Simulation summary

At the transition-state theory on optB88-vdW//r2SCAN+rVV10 (no better than guessing on published processes) level, the initial uptake of bis(cyclopentadienyl)ruthenium after the inhibitor acetic acid (100 Pa; a layer with a one-molecule gap in each cell wherever it stays) on clean TiN(100) vs. a-SiO2 with 4.1 OH/nm² (precursor partial pressure 10 Pa) (remark: r2SCAN+rVV10 missed its lab check on sticking probabilities; first steps on ideal surfaces, not a film's selectivity; one patch of a glass that a learned potential made; the limits are for a further step that takes 1 s or no time; the slab has a lower form; this approach missed its lab check on selectivity; uptake on TiN(100) is rough) shows a log₁₀ of uptake rate on TiN(100) over SiO2 (lower limit, 150 °C) of 12.7 and an upper end of the estimated range of log10 of the TiN(100)-to-SiO2 uptake rate ratio at 150 °C of 20.7.